Within PBE-D3, the N2/NaF(001) adsorption system at a substrate strain of +2% is found to have a distance from the site of 2.69 Å and a shift of the vacuum level of -0.033 eV.